* low-density non-crystalline InGaZnO4 (mass density 5.24 g/cm³), Zn atom (bonded to 4 O; 3.09 Å from the defect) at an O vacancy holding one H (charge -1; as H on metal; the missing O was bonded to 2 Ga and 1 Zn; nearest metals Ga at 1.8 Å, Ga at 1.9 Å, Zn at 2.4 Å, Zn at 3.1 Å and Zn at 3.3 Å): HSE06 on r2SCAN geometries (remark: such values missed their lab check; a learned potential made the glass; metals trap two of the electrons, and in HSE06 such forms are almost never as stable as charge +1) quadrupole coupling C_Q of ⁶⁷Zn 28.4 MHz